{"compound": "Al adatom on free-standing monolayer GaSe", "method": "r2SCAN+rVV10", "remark": "not checked against measurements", "zero-charge defect formation energy, bulk fcc aluminum reservoir [eV]": 2.91}
{"compound": "1T-PtSe₂ (monolayer, free-standing), defect: F adatom", "method": "r2SCAN+rVV10", "remark": "not checked against measurements", "E_form (neutral, from F₂ gas) [eV]": -1.22}
{"compound": "Ru_Pt in free-standing monolayer 1T-PtS₂", "method": "rev-vdW-DF2", "remark": "not checked against measurements", "formation energy when neutral (from hcp Ru and fcc Pt) [eV]": 1.18}
{"compound": "F on Se's site in free-standing monolayer 1T-HfSe2", "method": "rev-vdW-DF2", "remark": "depends on the cell's size; a lower bound, as the guest's own compounds aren't counted; not checked against measurements", "formation energy of the neutral defect under Hf-rich conditions, with μ_F referenced to F₂ gas [eV]": -4.34, "formation energy of the neutral defect under Se-rich conditions, with μ_F referenced to F₂ gas [eV]": -2.43}
{"compound": "Zr_Hf in free-standing monolayer 1T-HfS₂", "method": "r2SCAN+rVV10", "remark": "a lower bound, as the guest's own compounds aren't counted; not checked against measurements", "neutral defect formation energy under Hf-rich conditions, with μ_Zr referenced to hcp Zr [eV]": 0.03, "neutral defect formation energy under S-rich conditions, with μ_Zr referenced to hcp Zr [eV]": -5.18}
{"compound": "2H-WSe₂ (monolayer, free-standing), defect: adjacent V_W + V_Se", "method": "r2SCAN+rVV10", "remark": "not checked against measurements", "formation energy when neutral (from bcc W and solid Se) [eV]": 6.36, "E_form of the neutral defect, W-rich [eV]": 5.55, "E_form of the neutral defect, Se-rich [eV]": 4.74}
{"compound": "C on Se's site in free-standing monolayer InSe", "method": "r2SCAN+rVV10", "remark": "not checked against measurements", "formation energy when neutral (from graphite and solid Se) [eV]": 4.95}
{"compound": "Te_S in free-standing monolayer 2H-MoS₂", "method": "rev-vdW-DF2", "remark": "not checked against measurements", "formation energy in the 0 charge state from solid Te and α-S [eV]": 1.12}
{"compound": "O_Se in free-standing monolayer 2H-MoSe₂", "method": "rev-vdW-DF2", "remark": "not checked against measurements", "E_f(q = 0), O₂ gas and solid Se references [eV]": -1.64}
{"compound": "interstitial S inside the layer in free-standing monolayer WS2 (2H) under 4% biaxial tension", "method": "r2SCAN+rVV10", "remark": "the same atoms are lower as another defect; not checked against measurements", "formation enthalpy of the neutral defect relative to α-S [eV]": 4.67, "E_form of the neutral defect, W-rich [eV]": 5.87, "E_form of the neutral defect, S-rich [eV]": 4.67}
{"compound": "Br_S point defect in suspended monolayer GaS", "method": "rev-vdW-DF2", "remark": "not checked against measurements", "formation energy in the 0 charge state from solid Br and α-S [eV]": 1.68}
{"compound": "indium substituting for germanium in a free-standing black-phosphorus-like puckered GeS monolayer", "method": "r2SCAN+rVV10", "remark": "not checked against measurements", "formation energy when neutral (from solid In and diamond-structure Ge) [eV]": 0.07}
{"compound": "an adatom of Y on free-standing monolayer 1T-SnS2", "method": "HSE06", "remark": "depends on the cell's size; not checked against measurements", "neutral formation energy referenced to hcp Y [eV]": -1.63}
{"compound": "in-layer C interstitial defect in free-standing ML 2H-MoTe₂", "method": "rev-vdW-DF2", "remark": "not checked against measurements", "formation energy when neutral (from graphite) [eV]": 2.50}
{"compound": "germanium substituting for tin in a free-standing black-phosphorus-like puckered SnS monolayer", "method": "r2SCAN+rVV10", "remark": "a lower bound, as the guest's own compounds aren't counted; not checked against measurements", "defect formation energy in the neutral charge state, Sn-rich limit, bulk diamond-cubic Ge as the Ge reservoir [eV]": 0.49, "defect formation energy in the neutral charge state, S-rich limit, bulk diamond-cubic Ge as the Ge reservoir [eV]": -0.28}
{"compound": "a vacancy on an inner site of N in free-standing monolayer WSi2N4", "method": "HSE06", "remark": "not checked against measurements", "E_form (neutral, from N₂ gas) [eV]": 4.62}